First-principles data

According to DD-RSH-CAM, the point defect $\mathrm{Zr_{Zn}}$ in Zn$_4$SeS$_3$ (space group P$\bar{4}$3m, #215) (chemically ordered alloy) has a nearest-neighbour Zr–S distance, charge state -1 of 2.45 Å and an off-center distance of the Zr dopant, charge state -1 of 0.38 Å.